In₇Sr₁₁ (100) (space group Fm-3m, no. 225), top layer 4 Sr, then 4 Sr and 4 In and, on the other side, top layer Sr₆In₄, then 4 Sr by DFT-r2SCAN => average surface energy 0.51 J/m², average of the principal surface stresses (mean of both faces, tension positive) 0.4 N/m
Ti₂BaAs₂O (100) (space group P4/mmm, no. 123), top layer BaTiO, then TiAs₂ and, on the other side, top layer TiAs₂, then BaTiO by DFT-r2SCAN => average surface energy 1.26 J/m², average of the principal surface stresses (mean of both faces, tension positive) 0.7 N/m
Y₅La₁₁O₂₄ (001) (space group C2, no. 5), top layer LaO₂, then LaYO₂, LaO₂, LaO₂, Y₂O₂, LaO₂, LaO₂ and La₂O and, on the other side, top layer LaO₂, then Y₂O₂, LaO₂ and LaO₂ by DFT-r2SCAN => average surface energy 0.98 J/m², ESS − EV (filled surface states) 0.16 eV, unoccupied surface-state position below the conduction band edge 0.27 eV, average of the principal surface stresses (mean of both faces, tension positive) 0.1 N/m
CoTa₄P (001) (space group P4/mcc, no. 124), top layer 4 Ta, then CoP and, on the other side, top layer CoP, then 4 Ta by DFT-r2SCAN => average surface energy 2.69 J/m², average of the principal surface stresses (mean of both faces, tension positive) 2.5 N/m
ScNiCuSi2 (space group I-4m2), (001) surface, ending in half a plane of Sc over Si by DFT-r2SCAN => average surface energy 2.00 J/m², average of the principal surface stresses (mean of both faces, tension positive) 0.6 N/m
Nb3Rh (space group Pm-3n), (111) surface, ending in 3 Nb over Rh and, on the other side, ending in Rh over 3 Nb by DFT-r2SCAN => average surface energy 2.66 J/m², average of the principal surface stresses (mean of both faces, tension positive) 2.7 N/m
MgCr₃S₆O₂₄ (0001) (space group R3, no. 146), top layer Cr, then 3 O, 3 O, 3 S, 3 O and MgO₃ and, on the other side, top layer Cr, then 3 O, 3 O, 3 S, 3 O and 3 O by DFT-r2SCAN => average surface energy 1.16 J/m², average of the principal surface stresses (mean of both faces, tension positive) -0.6 N/m
Ga₂Rh₃La (0001) (space group P6/mmm, no. 191), top layer LaGa₂, then 3 Rh and, on the other side, top layer 3 Rh, then LaGa₂ by DFT-r2SCAN => average surface energy 1.92 J/m², average of the principal surface stresses (mean of both faces, tension positive) 2.4 N/m
SnCdCuAgSe₄ (001) (space group I-4, no. 82), top layer a half layer of Se, then AgCd and, on the other side, top layer a half layer of Se, then CuSn by r²SCAN+rVV10 => average surface energy 0.80 J/m², average of the principal surface stresses (mean of both faces, tension positive) 0.1 N/m
C15 Laves phase Pt₂Ba (110), top layer Pt, then BaPt and, on the other side, top layer BaPt, then Pt by DFT-r2SCAN => average surface energy 1.16 J/m², average of the principal surface stresses (mean of both faces, tension positive) 0.7 N/m
Ni₁₂Y₂P₇ (0001) (space group P-6, no. 174), top layer YNi₆P₄, then YNi₆P₃ and, on the other side, top layer YNi₆P₃, then YNi₆P₄ by DFT-r2SCAN => average surface energy 1.59 J/m², average of the principal surface stresses (mean of both faces, tension positive) 1.6 N/m
D023 Al₃Ti (101) (space group I4/mmm, no. 139), top layer a half layer of Al, then Al, Al, Al and Ti and, on the other side, top layer a half layer of Al, then Al and Ti by DFT-r2SCAN => average surface energy 1.89 J/m², average of the principal surface stresses (mean of both faces, tension positive) 2.1 N/m
Sc₃Ge₇ (110) (space group Cmmm, no. 65), top layer Ge, then Sc, Ge, Ge, Sc, Ge and Ge and, on the other side, top layer Ge, then Sc, Ge and Ge by DFT-r2SCAN => average surface energy 0.90 J/m², average of the principal surface stresses (mean of both faces, tension positive) 1.5 N/m
La3Ga5HfO14 (space group P321), (11-21) surface, ending in 2 O over O, GaO (out of GaO2) and GaO and, on the other side, ending in O (out of GaO2) over O by DFT-r2SCAN => average surface energy 1.09 J/m², average of the principal surface stresses (mean of both faces, tension positive) 1.4 N/m
MgSrSi₂P₄ (110) (space group I-4, no. 82), top layer P, then MgSi and, on the other side, top layer P, then SrSi by DFT-r2SCAN => average surface energy 0.61 J/m², unoccupied surface-state position below the conduction band edge 0.21 eV, average of the principal surface stresses (mean of both faces, tension positive) 0.2 N/m
ordered Ba₀.₂₅Sr₀.₇₅O (210) (space group Pm-3m, no. 221), top layer Sr₂O₂, then BaSrO₂ and, on the other side, top layer BaSrO₂, then Sr₂O₂ by DFT-r2SCAN => average surface energy 0.78 J/m², unoccupied surface-state position below the conduction band edge 0.56 eV, average of the principal surface stresses (mean of both faces, tension positive) 0.8 N/m